Computed values

At the r2SCAN level, rhombohedral MnZrO3 (R3c) shows a maximum local spin moment of 4.469 μB.

At the rev-vdW-DF2 level, monoclinic HfPdSe4 (P2/m) (-3% equibiaxial strain in (100)) shows an a-axis lattice constant of 6.125 Å, a b-axis lattice constant of 3.640 Å, a c lattice constant of 5.983 Å, a mass density of 7.486 g/cm³, a mean nearest-neighbour distance of 2.583 Å and a min. Pd–1NN distance of 2.545 Å.